First-principles data

A Sb dopant on a Te site (Sb$_{\mathrm{Te}}$) (site 3 of 6) in Cd$_{4}$Hg$_{3}$SeTe$_{6}$ [P1] (1 of 12 replaced) was studied in r2SCAN, where its substitution energy equals 1.48 eV.